Simulation summary

compound; symmetry; theory; formation energy [eV/atom]; measured
TaVH₄; P3m1, No. 156; DFT (r2SCAN); -0.15; -
Th2Si(P2O7)3; P-1; DFT (r2SCAN); -2.79; -
hexagonal HfB₂; -; DFT (r2SCAN); -1.09; formation enthalpy = -80 kcal/mol, or -1.16 eV/atom (298 K)
SrPtIr₂O₆; C2/m, No. 12; DFT (r2SCAN); -1.19; -